r2SCAN+rVV10 predicts that ZrTaC2 (R-3m, no. 166) has a Wad on Ni(111) (r²SCAN+rVV10) of 3.21 J/m2, an interface energy with Ni(111) (r2SCAN+rVV10) of 1.24 J/m2 and a wetting ratio with the nickel (111) surface calculated using r2SCAN with the rVV10 van der Waals correction of 0.65. r2SCAN+rVV10 gives Ba6Ga2O8(O2) (I4/m) (partner: Ni(111)) a Wad on Ni(111) (r²SCAN+rVV10) of 1.34 J/m2.